Calculated properties

Y2ZrP3 in I4/mmm (ε_biax = -1% in the (001) plane) was studied in hybrid DFT (HSE06), where its volume per atom equals 20.6 A^3/atom.
Within r2SCAN+D3(BJ), CdI2-type HfSe2 (at 6 GPa) is found to have a (V − V0)/V0 of -11.42 %.
Within HISS, TiMnTe4 in P-3m1 (at 0.5 GPa) is found to have a theoretical band gap of 0.00 eV.
cubic CdO2 in Pa-3 (-3.6% biaxial strain in the (110) plane) was studied in r2SCANh+SOC, where its theoretical minimum direct band gap equals 2.892 eV, its strain energy Es equals 17.17 meV/atom and its direction-averaged in-plane stress σip (positive for tension) equals -6.122 GPa.
MnAu in P4/mmm was studied in DFT (r2SCAN), where its magnetic moment per atom equals 0.00 μB per atom.
CaBeSi2As4 in I-4 was studied in PET-MAD-S 1.6 (machine-learned potential), where its volume per atom equals 22.8 A^3/atom.
MnNiCu2 in I-4m2 was studied in DFT (PBEsol), where its wavenumber of the lowest-lying optical phonon at the Brillouin zone centre (negative if imaginary) equals 187.5 1/cm.
Within DFT (r2SCAN), AlB5P5As in Pm (+1% uniaxial strain along [010]) (remark: without LO-TO splitting) is found to have a top zone-centre optical mode of 762 1/cm.